First-principles data

ordered BaS0.75Se0.25 (Pm-3m) by GGA-PBEsol -> average electron effective mass 0.42 m₀
Y3CuZrS7 (P63mc) by r²SCAN -> average electron effective mass 0.60 m₀
NaFr2H3 (I4/mmm) by GGA-PBEsol -> average electron effective mass 0.63 m₀
ordered In0.4Al0.6Sb (Imm2) by GGA-PBEsol -> average electron effective mass 0.05 m₀
MgCd2ZnTe4 (Pmm2) by r2SCAN+D3(BJ) -> average electron effective mass 0.13 m₀
NbScO4 (C2/c) by r²SCAN -> average electron effective mass 1.55 m₀
Al3RhS6 (R-3) by LDA -> average electron effective mass 0.64 m₀
CdCu2GeSeS3 (P1) by GGA-PBEsol (remark: doubtful: the gap is so narrow that the bands may be inverted) -> average electron effective mass 0.06 m₀
LaRbO2 (R3m) by revTPSS -> average electron effective mass 0.46 m₀
NaLa5S8 (I-4) by TASK -> average electron effective mass 0.76 m₀
Mg4Cd2S5O (Cm) by GGA-PBEsol -> average electron effective mass 0.21 m₀
BaPbTe2 (R-3m) by LDA -> average electron effective mass 0.19 m₀
NbLuS4 (P2/c) by r²SCAN -> average electron effective mass 1.13 m₀
InGaTeS5 (P1) by GGA-PBEsol (remark: doubtful: it relaxed to a cell whose proportions differ from the given one's by over 8%) -> average electron effective mass 0.87 m₀
Cs3La3Te5S (Cm) by LDA (remark: doubtful) -> average electron effective mass 0.70 m₀
GaBP2 (P-4m2) by GLLB-SC -> average electron effective mass 0.26 m₀
TlLuSSe (P-6m2) by optB88-vdW (remark: doubtful: the cell isn't fully relaxed) -> average electron effective mass 0.40 m₀
La2VAsO8 (I-4m2) by mBJ -> average electron effective mass 3.36 m₀
GaAgCsFrF6 (F-43m) by GGA-PBEsol -> average electron effective mass 0.41 m₀
Mg7CaSeSTe6 (Pm) by r²SCAN -> average electron effective mass 0.23 m₀
AlGa3B3N7 (R3m) by GGA-PBEsol -> average electron effective mass 0.43 m₀
Zn3Be3Se5Te (P3m1) by r²SCAN -> average electron effective mass 0.19 m₀
Mg3PI3 (Pm) by r²SCAN -> average electron effective mass 0.25 m₀
CaGaAlSe2S2 (P21) by LDA -> average electron effective mass 0.46 m₀
KRbBr2F2 (Cmcm) by optB88-vdW -> average electron effective mass 1.15 m₀
GaAlSSe2 (R3m) by rVV10 -> average electron effective mass 0.14 m₀
Zn3CdSeS2Te (Cm) by optB86b-vdW (remark: doubtful: the gap is so narrow that the bands may be inverted) -> average electron effective mass 0.09 m₀
CdBaPH (P6_3mc) by r²SCAN -> average electron effective mass 0.39 m₀
Ge3Si7 (Imm2) by LDA (remark: doubtful: the gap is so narrow that the bands may be inverted) -> average electron effective mass 0.27 m₀
B5PAs2Sb2 (Imm2) by GGA-PBEsol (remark: doubtful: the gap is so narrow that the bands may be inverted) -> average electron effective mass 0.34 m₀
AlZnAgTe3 (Cm) by r²SCAN -> average electron effective mass 0.14 m₀
Mg5Cd2O7 (R3m) by vdW-DF-cx -> average electron effective mass 0.32 m₀